Simulation summary

tetragonal CdMg2Te3(111) slab [P42/mmc]; r²SCAN+rVV10; γ_surf: 0.25 J m-2
Gd2MgGeO6 [P21/c], (010) surface; DFT-r2SCAN; γ_surf: 1.42 J m-2
orthorhombic CuMg4Y(110) slab [Cmmm]; DFT-r2SCAN; γ_surf: 0.87 J m-2
orthorhombic MgNa2Cl4(211) slab [Imma]; r²SCAN+rVV10; γ_surf: 0.29 J m-2
monoclinic CuGa2O6P(021) slab [C2/m]; DFT-r2SCAN (remark: may be polar); γ_surf: 0.69 J m-2
orthorhombic MnCaO3(010) slab [Pnma]; DFT-r2SCAN (remark: may be polar); γ_surf: 1.43 J m-2
Pt3Cu2Ga2 [Ibam], (130) surface; DFT-r2SCAN; γ_surf: 1.24 J m-2
BeAl2O4 [Pnma], (100) surface; DFT-r2SCAN; γ_surf: 2.21 J m-2
monoclinic NdLaNa2Te4(101) slab [Cm]; DFT-r2SCAN; γ_surf: 0.39 J m-2
orthorhombic BiCaKF6(111) slab [Cmcm]; DFT-r2SCAN; γ_surf: 0.36 J m-2
orthorhombic BeZnSe2(100) slab [Pna21]; DFT-r2SCAN; γ_surf: 0.43 J m-2
rhombohedral Al4Ga3SbAs6(11-23) slab [R3]; DFT-r2SCAN (remark: may be polar); γ_surf: 0.90 J m-2
cubic ZnRhSb(110) slab [Fm-3m]; r²SCAN+rVV10; γ_surf: 1.19 J m-2
TaNb [P42/mmc], (101) surface; DFT-r2SCAN; γ_surf: 2.46 J m-2
CoNi3Si6P2 [R-3m], (01-15) surface, no spin; DFT-r2SCAN; γ_surf: 1.03 J m-2
tetragonal In8NiMg2(113) slab [P4/mmm], no spin; DFT-r2SCAN; γ_surf: 0.47 J m-2